[PBEsol] KPtF6, (11-20) film, about 7 Å thick, with Cl for the outermost F: calculated band gap = 0.00 eV
[HSE06] (112̄0)-oriented La₂GaTe surface (#166), t_film = 8.6 Å: density of states within about 0.2 eV of the Fermi level = 0.527 states/eV per atom
[optB88-vdW] ScPt9Sn2 (P4/mmm), In substituting for Sn, 1 in 4: density of states within about 0.4 eV of the Fermi level = 0.527 states/eV per atom
[r2SCAN] (110)-oriented Ti₅Ru₄Cu surface (#83), t_film = 14.4 Å: work function = 3.80 eV
[r2SCAN+D3(BJ)-ATM] CdGa₆N₂P₅ (#44), closely spaced dopants (remark: doubtful: the moment doesn't fit the electron count, so bands are partly filled on this k-mesh): net spin moment of the cell = 0.500 μB, largest spin moment on one atom = 0.106 μB
[r2SCAN] Nb4GaC2P (P-6m2): lattice constant a = 3.238 Å, lattice constant c = 12.41 Å
[HISS] Co2Ni5RuGe2Si6 (P1): calculated band gap = 0.00 eV
[PBEsol] Rb₃Na₂AuSb₂ (#166), Si_Sb, 1 in every 8 substituted (remark: doubtful): net spin moment of the cell = 0.500 μB, largest spin moment on one atom = 0.103 μB